At the ωB97M-V without VV10//ωB97X-D3(BJ) level, gaseous Hf(MeCp)2 (name: bis(methylcyclopentadienyl)hafnium) (remark: a ground state's spin is unsure) shows a dipole moment of 0.57 D. At the RPBE level, a 3-atom Ir cluster on bare C54-TiSi2(001) (lowest-energy configuration found, surface reaction allowed) (remark: the same calculation in r2SCAN+rVV10 missed its lab check; may include a change of the surface itself; it reacts with the surface, and a lower structure may well be missing; the thin slab distorts; the surface is metastable, as it has a lower form) shows a binding energy per atom against isolated adatoms (positive if bound) of -0.47 eV, an energy per atom relative to the bulk metal of -0.54 eV and a binding energy per atom against free atoms (positive if bound) of 7.07 eV. According to r²SCAN+rVV10, lone In atom on a substrate-free pristine 1H-WSe₂ single layer (at its adsorption site) has a Bader charge of In of 0.66 e and a shortest In-Se distance of 2.97 Å. At the r²SCAN+rVV10//rev-vdW-DF2 level, the reaction Rh(cod)(Cp)* + O* → Rh(cyclo[CCHCHCHCH])(cod)* + OH* on Rh(111) precovered with 7.6 O per nm² (1.57 nm² cell, cod: 1,5-cyclooctadiene) (remark: the same calculation in rev-vdW-DF2 missed its lab check on clean surfaces' barriers; the layer rearranges into a higher form than its reference, and a lower one may exist; the search may have missed a lower arrangement of the layer; the slab's lower magnetic state isn't used; the clean surface's cell may differ in width) shows an energy of the transition state less that on the clean surface, both relative to the gas of 0.56 eV. At the scalar-relativistic r²SCAN level, an isolated pair of neutral Sr and Rh atoms (lowest electronic state found) shows a highest occupied orbital energy (2.2 Å apart) of -3.10 eV. According to ωB97M-V//ωB97X-D3(BJ), gaseous PH2Br (name: bromophosphine) has a Br 4p share of the orbital emptied by vertical ionization of 52 %, a P 3p share of the orbital emptied by vertical ionization of 33 %, a P 3s share of the orbital emptied by vertical ionization of 9 %, a H 1s share of the orbital emptied by vertical ionization of 6 % and a root-mean-square radius of the orbital emptied by vertical ionization of 1.8 Å. According to HSE06 on r²SCAN+rVV10 geometries, polar orthorhombic (Pca21) Hf0.5Zr0.5O2 with Ti on 18.8% of the cation sites (stress-free, one quasi-random Hf13Zr13Ti6O64 cell, lowest unconstrained path found for polarization reversal in 32 formula units) (remark: not checked against measurements) has a switching barrier of 13.9 meV per formula unit. According to r2SCAN, the β-Sn (701)[010] symmetric tilt grain boundary (remark: not checked against measurements) has a work of cleaving the perfect crystal on the boundary's planes of 0.93 J/m². At the LDA on r²SCAN+rVV10 geometries level, a t-ZrO₂ (110) slab in vacuum (P42/nmc, 6 cation layers) (indexed with a = 3.6 Å, b = 3.6 Å, c = 5.2 Å, clean slab biaxially strained by +3%, symmetry fixed) (remark: not checked against measurements; keeps its phase only while its symmetry is held) shows a surface energy (mean of both faces, relative to the equally strained crystal) of 2.29 J/m2, an energy relative to the bulk monoclinic (P21/c) phase without strain of 853.7 meV per cation and a magnitude of the difference between its faces' vacuum levels of 0.01 eV. At the RPBE//rev-vdW-DF2 level, H–O bond cleavage in adsorbed OH on Mo(321), leaving H* and O* (remark: not checked against measurements) shows a reaction energy (each species adsorbed separately) of -0.66 eV. At the PBEsol ΔSCF on r²SCAN+rVV10 geometries level, an O atom (in OH; bonded to H, and to 2 Al and Ni of the surface; one of 2 alike) of reacted H2O2 (split into 2 × OH (on Al and Ni)) on clean NiAl(110) (coverage 1.08 × 10¹⁴ cm⁻²) (remark: not checked against measurements; other products may be lower) shows a core-level O 1s binding-energy shift (relative to O bonded to H and O in gaseous H2O2, after adding the adsorbate-free surface's work function) of -3.48 eV. At the rev-vdW-DF2 level, AlH(CH₃)Cl on the Al-terminated (110) surface of Al₃Ti (remark: this method missed its lab check on binding energies; some starts fell apart, so it may be short-lived) shows a harmonic free energy of adsorption at 10 Pa (200 °C) of -0.45 eV, a harmonic free energy of adsorption at 10 Pa (300 °C) of -0.18 eV and a harmonic free energy of adsorption at 10 Pa (400 °C) of 0.08 eV. At the r²SCAN+rVV10//rev-vdW-DF2 level, Al(CH₃)BrCl(a) → Al(CH₃)Cl(a) + Br(a) on the Al-terminated (110) face of Al₃Ta (remark: this method puts whole depositions too far uphill) shows a reaction energy (each species adsorbed separately) of 0.45 eV. At the RPBE//rev-vdW-DF2 level, CC(O)CC(CF₃)O_ads → CC(O)CC(CF₂)O_ads + F_ads on aluminum-terminated theta-phase CuAl₂(001) (remark: not checked against measurements; the surface itself rearranges) shows a reaction energy (each species adsorbed separately) of -1.12 eV. According to r²SCAN-D4/SMD//B3LYP-D4 with no outer waters, the aqueous conversion of [Zr(O2)2(H2O)4] (distorted dodecahedral, singlet, ligand bound by 4 O) to [Zr(HO2)(O2)(OH)(H2O)2] (pentagonal bipyramidal, singlet, ligand bound by 3 O and 1 OH, protonated at coordinated O) (balanced by liquid water; ligand, in any protonation state: peroxide) (remark: not checked against measurements) has a standard Gibbs energy change at 25 °C of 5.8 kJ/mol. According to r2SCAN, a Ni interstitial in nickel monosilicide [Pnma] (remark: not checked against measurements) has a migration volume (along a) of 3.1 Å³, a Vineyard attempt frequency (along a) of 64 THz and a magnitude of the saddle's imaginary frequency (along a) of 4.1 THz. At the r2SCAN level, SiGe:P (F-43m, N_P = 8.7×10²⁰ cm⁻³, 3.7% of Si sites) (ordered alloy supercell, periodic charge-neutral doping, pristine r2SCAN lattice constants, SOC not included) (remark: not checked against measurements) shows a band velocity relative to the undoped band's (corrected for the array's band folding, at the Fermi surface) of 0.96, a spectral weight kept by the unfolded band (at the Fermi surface) of 94 %, a share of the band on P (at the Fermi surface) of 6.4 % and a share of the band on the replaced atom before doping (at the Fermi surface) of 1.7 %. At the r²SCAN+rVV10 level, layered hexagonal (held flat) Al0.67Sc0.33N with Ca on 4.17% of the cation sites and Si on 4.17% of the cation sites (stress-free, one quasi-random Al28Sc16Si2Ca2N48 cell) (remark: not checked against measurements) shows an energy relative to the wurtzite phase of 85.2 meV per formula unit. According to r²SCAN-D4//ωB97X-D3(BJ), the dissociation of an isolated SnBr₂ molecule into SnBr and Br⁻ upon capture of a free electron (remark: not checked against measurements) has a thermochemical threshold energy at 0 K of 0.09 eV. According to rev-vdW-DF2 on r²SCAN+rVV10 geometries, the reaction Al-O + NH3 → Al-NH2 + H-O of one molecule with one Al-O bond in amorphous Zr2Al2O7 (at one 1.79 Å bond picked for a low product, with the attacked Al bonded to 4 O, and the leaving O to 2 Al and 1 Zr at angles of 112° and 135° to the bond) (remark: not checked against measurements; a learned potential made the glass; other bonds change too; the search is unsure in glasses with a metal) has an energy of the molecule beside the bond before it reacts (relative to the free gas and the empty glass) of 1.05 eV. At the r²SCAN with HSE06 band edges + a polaron self-interaction correction level, a Ga atom occupying a Ti lattice site in tetragonal barium metatitanate (remark: the perfect host is probably unstable at 0 K; a charge may not be stable; this method missed its lab check on levels) shows a zero phonon line (electron capture at charge 0) of 2.94 eV, a relaxation energy (electron capture at charge 0) of 0.87 eV, a mean phonon energy (electron capture at charge 0) of 52 meV, a lower bound on the Huang Rhys factor (electron capture at charge 0) of 16.8, a classical barrier to nonradiative capture (electron capture at charge 0) of 1.22 eV and an emission width at 300 K (electron capture at charge 0) of 0.57 eV. According to LDA, lanthanum-substituted tetragonal ZrO₂ (P42/nmc) with a cation doping level of 12.5%, a compensating vacancy concentration of 3.12% of O sites and sequential dopant filling of adjacent cation layers parallel to (010) of the ferroelectric phase (Zr₂₈La₄O₆₂ cell at its equilibrium lattice parameters) (remark: not checked against measurements; the tetragonal cell is distorted, and is tetragonal only on average) has a mean optical permittivity of 5.43. According to PBE0-D3(BJ)/SMD//B3LYP-D4 with no outer waters, [Cu(H₂O)₄]⁺(aq) + NO₂⁻(aq) ⇌ [Cu(NO₂)(H₂O)₃](aq) + H₂O (ligand, in any protonation state: nitrite) (remark: the same calculation in ωB97M-V/SMD missed its lab check; the method's mean absolute error on like measurements is 8.8 log units) has a log10 of the binding constant at 25 °C of 5.8. At the r²SCAN ΔSCF on HSE06 geometries level, a Ge atom (bonded to 3 Si at 2.36 to 2.40 Å and 1 Ge at 2.42 Å; 5.9 Å into the Si0.75Ge0.25 from the Si0.75Ge0.25/SiO2 interface at the channel's upper face) in a stack of HfO₂/SiO₂/Si₀.₇₅Ge₀.₂₅(001) (channel strained to Si) (remark: atoms' shifts narrowly missed their lab check; one small model of the interface; the alloy is an ordered stand-in) shows a core-level Ge 2p binding-energy shift (relative to the mean line inside the Si0.75Ge0.25) of 0.00 eV. At the r²SCAN-D4/SMD//B3LYP-D4 level, the aqueous reaction H2O + H8O12Si4 (SMILES O[Si]1(O)O[Si](O)(O)O[Si](O)(O)O[Si](O)(O)O1) → Si(OH)3(OSi(OH)2(OSi(OH)2(OSi(OH)3))) (1 M undissociated species in pure water, implicit solvent only) (remark: checked against only a few measurements) shows a Gibbs energy of reaction at 25 °C of 12.4 kJ/mol. According to r²SCAN+rVV10, a 4-layer stack of BN in Ab Ba Ac Ca stacking (anion positions in capital letters, lowest atomic plane first) (remark: not checked against measurements) has a calculated band gap of 4.81 eV. At the r²SCAN-D4//ωB97X-D3(BJ) level, gaseous TiCl3(OSiMe3) (name: trichloro(trimethylsiloxo)titanium) (remark: not checked against measurements) shows a vertical ionization energy of 9.95 eV, an adiabatic ionization energy of 9.39 eV, a vertical electron affinity of 1.19 eV, an adiabatic electron affinity of 1.90 eV and an anion vertical detachment energy of 2.41 eV. According to rev-vdW-DF2//r²SCAN+rVV10, methoxo(methyl)bis(methylcyclopentadienyl)hafnium adsorbed on a full inhibitor layer of acetylacetone (enol) (bound by Hacac + NH2* → C5H7O2* + NH3; 3.4 per nm²) on amorphous Si₃N₄ with 4.3×10¹⁴ cm⁻² NH₂ and 4.3×10¹⁴ cm⁻² NH (1.16 nm² periodic slab model) (remark: not checked against measurements; one patch of a glass that a learned potential made; the slab has a lower form) has a molecular adsorption energy (negative if bound) of -0.72 eV. At the PBEsol level, L12 Al3Zr [Pm-3m] (remark: not checked against measurements) shows a ballistic conductance per area (across the (001) plane) of 0.791 ×10¹⁵ S/m², a ballistic conductance per area (across the (110) plane) of 0.788 ×10¹⁵ S/m², a ballistic conductance per area (across the (111) plane) of 0.782 ×10¹⁵ S/m² and a ballistic conductance per area (mean over all planes) of 0.791 ×10¹⁵ S/m². According to rev-vdW-DF2, the reaction cyclo[CH(SiI3)CHCHCHCH]* → (Cp)* + SiI3* on Si-terminated MnP-type RhSi(011) (axes b < a < c) (remark: a reactant or product has no intact minimum) has a Si-C distance in the transition state (breaking bond) of 2.31 Å, a magnitude of the transition state's imaginary frequency (rigid slab) of 99 cm-1, a net Bader charge on the adsorbate in the transition state of -0.67 e and a zero-point correction to the forward barrier of -0.05 eV. At the LAK level, Co₆HfGe₆ [P6/mmm] (r2SCAN-optimized geometry) shows a product ρλ of resistivity and mean free path (constant mean free path, along a) of 30.9 ×10⁻¹⁶ Ω m², a product ρλ of resistivity and mean free path (constant mean free path, along c) of 8.00 ×10⁻¹⁶ Ω m² and a product ρλ of resistivity and mean free path (constant mean free path, from the conductivity's mean over directions) of 15.8 ×10⁻¹⁶ Ω m². At the optB88-vdW//rev-vdW-DF2 level, an adlayer of SiH₃ on the Si termination of Mo₃Si(110) (periodic surface cell of 1.35 square nanometres) (remark: not checked against measurements) shows a mean formation energy per adsorbate (0.7 per nm², against SiH4(g) and H2(g)) of -0.98 eV, a mean formation energy per adsorbate (3.0 per nm², against SiH4(g) and H2(g)) of -1.00 eV, a mean formation energy per adsorbate (3.7 per nm², against SiH4(g) and H2(g)) of -0.87 eV, a mean formation energy per adsorbate (4.4 per nm², against SiH4(g) and H2(g)) of -0.80 eV and a mean formation energy per adsorbate (5.9 per nm², against SiH4(g) and H2(g)) of -0.69 eV.